Calculated properties

A Hf atom (bonded to 6 O at 2.04 to 2.29 Å; 2.2 Å from the defect's centre; 1.4 Å into the monoclinic HfO2 from the interface) at an O vacancy (charge +1; spin moment 1 μB; 1.5 Å into the monoclinic HfO2 from the interface) in a stack of (001)-oriented monoclinic HfO2 on amorphous SiO2 was studied in HSE (remark: one small model of the interface), where its intrinsic-atomic-orbital (IAO) charge of Hf (ground state) equals 1.46 e.
A Hf atom (bonded to 5 O at 2.01 to 2.35 Å and 2 As at 2.80 to 2.96 Å; 1.1 Å into the amorphous HfO2 from the interface) in a stack of HfO2 on GaAs(110) was studied in HSE (remark: one small model of the interface), where its intrinsic-atomic-orbital (IAO) charge of Hf (ground state) equals 1.41 e.
Within HSE, a Hf atom (bonded to 7 O at 2.04 to 2.28 Å; 2.5 Å from the defect's centre; 1.4 Å into the orthorhombic Hf0.5Zr0.5O2 from the interface) at an O vacancy (charge 0; 0.7 Å into the amorphous SiO2 from the interface) in a stack of o-Hf0.5Zr0.5O2(100) on a-SiO2 (remark: one small model of the interface; the alloy is an ordered stand-in; atoms move off their sites) is found to have an intrinsic-atomic-orbital (IAO) charge of Hf (ground state) of 1.59 e.
A Hf atom (bonded to 7 O at 2.06 to 2.23 Å; 5.6 Å into the amorphous HfO2 from the interface) in a stack of HfO2 on (001) germanium was studied in HSE (remark: one small model of the interface), where its intrinsic-atomic-orbital (IAO) charge of Hf (ground state) equals 1.59 e.
A Hf atom (bonded to 6 O at 1.99 to 2.23 Å; at the SiO2/Hf0.5Zr0.5O2 interface nearest the channel's lower face) in a stack of Hf0.5Zr0.5O2/SiO2 on a (001)-oriented silicon substrate was studied in HSE (remark: one small model of the interface), where its intrinsic-atomic-orbital (IAO) charge of Hf (ground state) equals 1.63 e.
Within HSE06 on HSE06+D3(BJ) geometries, a Hf atom (bonded to 7 O at 2.07 to 2.36 Å; 6.6 Å into the amorphous HfO2 from the interface) in a stack of amorphous HfO2/monolayer WSe2 stack (remark: one small model of the interface) is found to have an intrinsic-atomic-orbital (IAO) charge of Hf (ground state) of 1.55 e.
Within HSE, a Hf atom (bonded to 6 O at 1.93 to 2.31 Å; 7.0 Å into the amorphous HfSiO4 from the interface) in a stack of HfSiO4 on Si(001) (remark: one small model of the interface) is found to have an intrinsic-atomic-orbital (IAO) charge of Hf (ground state) of 1.59 e.